Computed values

Rb3AuSi4 (space group Pmmn) by r²SCAN+SOC => valence-band spin-splitting energy 0.00 meV, α (VB spin splitting) 0.00 eV Å, conduction-band spin splitting 0.00 meV, spin-splitting strength α in the conduction band 0.00 eV Å